Calculated properties

Calculations on ordered SnS₀.₅Te₀.₅ (P4/mmm) with LDA yield an optical reflectance for 589 nm light of 70.77 %, an index of refraction at 589 nm of 4.046, an extinction coefficient at 589 nm of 5.468, an index of refraction at 193 nm of 1.271 and an extinction coefficient at 193 nm of 1.825.
Calculations on PbMgS₂ (Pmc2₁) (at the lattice parameters of MgHgS₂) with r²SCAN yield a theoretical E_g of 1.02 eV.